{"formula": "GeW2O6", "sg": "P42/mnm", "case": "temperature: 300", "xc": "Boltzmann equation in r2SCAN+U", "remark": "without scattering by spins", "mean lattice thermal conductivity in r2SCAN+U at 300 K [W/(m K)]": 14.2, "lattice thermal conductivity in its worst direction at 300 K by the Boltzmann equation in r2SCAN+U [W/(m K)]": 11.48, "ratio of the best direction's lattice thermal conductivity to the worst's at 300 K by the Boltzmann equation in r2SCAN+U": 1.36}